Task: estimate the RPBE result for Li3FeN2 [Ibam] (+1.8% shear strain between [001] and [100]).
Answer: net spin moment 0.2 μ_B/atom

Task: estimate the DFT (PBE) result for MnFe4Co3 [Cmm2] (biaxially strained by +1.5% in the (001) plane).
Answer: net spin moment 2.1 μ_B/atom

Task: estimate the r2SCAN meta-GGA result for MnNbO3 [R3c].
Answer: net spin moment 0.8 μ_B/atom

Task: estimate the r2SCAN meta-GGA result for iron vanadate-II (strained +1.5% in shear between [001] and [010]) (remark: not the ground state).
Answer: net spin moment 0.8 μ_B/atom

Task: estimate the PBE+U result for EuLaB12 [P4/mmm].
Answer: net spin moment 0.5 μ_B/atom

Q: What does DFT (PBEsol) give for corundum vanadium sesquioxide (P = 2 GPa)?
A: The net spin moment is 0.4 μ_B/atom.

Q: What does mBJ give for CuMnO2 [P-1] (P = 1.5 GPa)?
A: The net spin moment is 0.0 μ_B/atom.

As measured, Ni (Fm-3m) has a saturation moment per atom of 0.604 μB (extrapolated to 0 K).
Task: estimate the r2SCAN+rVV10 result for nickel (Ni) (remark: doubtful).
Answer: net spin moment 0.0 μ_B/atom

Task: estimate the DFT (PBE) result for a 2D sheet of VMoSe2Te2.
Answer: net spin moment 0.2 μ_B/atom

Q: What does r2SCANh give for BiMnS3 [C2/m] (biaxially strained by +2.25% in the (010) plane)?
A: The net spin moment is 0.0 μ_B/atom.

Task: estimate the DFT (PBEsol) result for CuSnF6 [R-3].
Answer: net spin moment 0.1 μ_B/atom

Measurements on Fe5Si3 (P63/mcm) find a saturation moment per atom of 0.606 μB (D8_8 (Mn5Si3 type), 0 K).
Task: estimate the PW91 result for η-Fe5Si3.
Answer: net spin moment 0.9 μ_B/atom